First-principles data

Calculations on a Ga atom (bonded to 4 O at 1.83 to 1.90 Å) in low-density non-crystalline InGaZnO4 (mass density 5.24 g/cm³) (quenched structure 5, no defects) with r2SCAN with semicore states (remark: such values missed their lab check; a learned potential made the glass) yield a quadrupole coupling C_Q of ⁷¹Ga of 13.2 MHz.